Q: What does r²SCAN give for F3 H1 Mg1 Sr1 [Cmc21]?
A: The heat of formation is -3.12 eV per atom.

Task: estimate the r2SCAN+rVV10 result for As1 La1 Se1 [Pnma].
Answer: heat of formation -1.80 eV per atom

Task: estimate the r²SCAN result for LiCa2NS [P4/mmm].
Answer: heat of formation -1.42 eV per atom

Q: What does r²SCAN give for B4 Ga2 O24 P6 [P-4]?
A: The heat of formation is -2.40 eV per atom.

Q: What does r2SCAN+D4 give for Bi1 Br2 Sb1 [C2/m]?
A: The heat of formation is -0.52 eV per atom.

Q: What does r²SCAN give for F1 Mg3 N3 Ti1 [R3m]?
A: The heat of formation is -1.75 eV per atom.

Q: What does HSE06+D3 give for (C4H5O2N3)(NH3) [P1]?
A: The heat of formation is -0.42 eV per atom.

Q: What does r²SCAN give for B2 K3 O12 Ta3 [P-62m]?
A: The heat of formation is -2.87 eV per atom.

Q: What does r²SCAN give for Zr6FeSb2 [P-62m]?
A: The heat of formation is -0.55 eV per atom.

Task: estimate the r²SCAN result for K3Na3(NO2)Br5 [P1].
Answer: heat of formation -1.61 eV per atom

Task: estimate the r2SCAN+rVV10 result for Bi1 K1 Sr1 [P63/mmc].
Answer: heat of formation -0.89 eV per atom

Task: estimate the r²SCAN result for Na3HTe [Pm-3m].
Answer: heat of formation -0.80 eV per atom

Q: What does r2SCAN+rVV10 give for Na4 P2 Sr1 [R-3m]?
A: The heat of formation is -0.65 eV per atom.

Task: estimate the r²SCAN result for Al1 Cs1 O8 Se2 [P-3].
Answer: heat of formation -1.51 eV per atom

Q: What does r2SCAN+rVV10 give for B1 C1 N1 [Imm2]?
A: The heat of formation is -0.82 eV per atom.

Task: estimate the r²SCAN result for Au3 Nb1 Te4 [P-43m].
Answer: heat of formation -0.30 eV per atom

Q: What does r²SCAN give for PdH [F-43m]?
A: The heat of formation is -0.11 eV per atom.

Task: estimate the r²SCAN result for Al12 O21 Sr8 Te2 [Cm].
Answer: heat of formation -3.01 eV per atom

Q: What does r²SCAN give for As1 B2 Ca3 H9 [P21]?
A: The heat of formation is -0.59 eV per atom.

Task: estimate the r2SCAN+rVV10 result for Cl3 Cs1 In1 [Fm-3m].
Answer: heat of formation -1.78 eV per atom

Q: What does r2SCAN+rVV10 give for TaO2(CNO) [C2]?
A: The heat of formation is -1.28 eV per atom.

Q: What does vdW-DF3-opt2 give for As2 Cl1 Ga3 S1 [R3m]?
A: The heat of formation is -0.55 eV per atom.

Q: What does r²SCAN give for α-alane?
A: The heat of formation is -0.07 eV per atom.
Experimentally, it has a formation enthalpy of -12 kJ/mol (298 K, calorimetry).

Q: What does r²SCAN give for Li1 Mg2 Zn3 [P63/mmc]?
A: The heat of formation is -0.17 eV per atom.